When tetragonal Ni$_{12}$ZnSb$_3$ (P4/mmm) is calculated with r²SCAN, the mass density is 9.68 g/cc, the signed distance to the hull of all other phases (positive above) is 20 meV atom⁻¹, the cohesion energy is 4.17 eV per atom and the density of states at the Fermi level is 0.63 per eV per atom.
When hexagonal SrGe$_2$ (P6$_3$mc) is calculated with r²SCAN+rVV10, the mass density is 5.02 g/cc, the signed distance to the hull of all other phases (positive above) is 15 meV atom⁻¹, the cohesion energy is 3.93 eV per atom and the density of states at the Fermi level is 0.08 per eV per atom.
When wadeite-type K$_2$HfSi$_3$O$_9$ is calculated with r²SCAN, the net magnetic moment μ is 0.0 Bohr magnetons per atom.
We ran r²SCAN+rVV10 on orthorhombic BaSrSi$_2$N$_4$ (010) (Cmc2$_1$) and found that its semilocal EA is -1.48 eV and its ionization potential (semilocal DFT) is 1.90 eV.
When orthorhombic CuMnPO$_4$ (Cmcm) is calculated with r²SCAN+U, the mass density is 4.68 g/cc and the signed distance to the hull of all other phases (positive above) is 83 meV atom⁻¹.
We ran r²SCAN on KB3CN2 (Cmcm) and found that its formation enthalpy is -0.9 eV per atom.
When cubic MnRh$_2$Zn (Fm$\bar{3}$m) is calculated with r²SCAN, the mass density is 10.01 g/cc, the cohesion energy is 4.36 eV per atom and the density of states at the Fermi level is 0.599 per eV per atom.
We ran r²SCAN on half-Heusler TiNiSb and found that its mass density is 7.31 g/cc, its signed distance to the hull of all other phases (positive above) is 53 meV atom⁻¹, its cohesion energy is 4.50 eV per atom and its density of states at the Fermi level is 0.73 per eV per atom.
When hexagonal HgP$_2$ (P6$_3$/mmc) is calculated with HSE06, the calculated smallest valence-to-conduction band separation at the same k-point is 0.43 eV and the calculated E$_g$^SOC is 0.27 eV.
When Y2ThSiON4 (I4/mcm) is calculated with G₀W₀@r²SCAN, before the exciton, the calculated G₀W₀ quasiparticle gap (excitonic effects neglected) is 3.37 eV.
When a dilute Cu solute in Ta3VC4 (R-3m) is calculated with r²SCAN, the Cu solution enthalpy is 1.99 eV, the enthalpy of dissolution per Cu atom at saturation is 1.99 eV, the ΔV$_{rel}$(Cu) is 6.4 Å³ and the heat of solution at saturation minus that from the element is 0.00 eV.
When orthorhombic CeTe$_2$O$_6$ (Pbcn) is calculated with r²SCAN, the formation enthalpy is -1.9 eV per atom.